- BaCa$_2$Au$_2$ [Cmc2$_1$, no. 36], (010) facet, film 14.6 angstroms in thickness: LDA (remark: doubtful: it includes the strain energy of another functional's geometry) E$_{surf}$ 0.72 J/m2
- Sc$_5$PdGa$_4$ [P4/mmm, no. 123], (101) facet, film 13.0 angstroms in thickness: r2SCAN E$_{surf}$ 1.56 J/m2
- Pt$_{10}$GeSi$_4$ [C2/m, no. 12], (100) facet, film 10.2 angstroms in thickness: MS1 (remark: doubtful: it includes the strain energy of another functional's geometry) E$_{surf}$ 1.71 J/m2
- TaNi$_3$ [R-3m, no. 166], (0001) facet, film 12.8 angstroms in thickness: PBEsol E$_{surf}$ 2.44 J/m2
- In2Ga2BAs5 [R3m], (11-20) surface, 6.0 Å film: HSE06 (remark: doubtful: it includes the strain energy of another functional's geometry) E$_{surf}$ 0.39 J/m2
- fcc NpH$_2$, (111) facet, film 5.9 angstroms in thickness: CHGNet 0.3.0 (machine-learned potential) (remark: not the ground state) E$_{surf}$ 0.63 J/m2
- CrFeSi [F-43m, no. 216], (110) facet, film 13.1 angstroms in thickness: HSE06 (remark: doubtful: it includes the strain energy of another functional's geometry) E$_{surf}$ 3.12 J/m2
- Hf$_4$AuGeN$_2$ [P-6m2, no. 187], (11-20) facet, film 6.4 angstroms in thickness: LDA (remark: doubtful: it includes the strain energy of another functional's geometry) E$_{surf}$ 2.26 J/m2